Simulation summary

Compound & Space group & System & Method & Energy of formation [eV] \\
\hline
TlGeSbBr6 & P312 & neutral O interstitial, 27-atom cell, from the pure elements & MACE-MPA-0+D3(BJ) (machine-learned potential) & 1.50 \\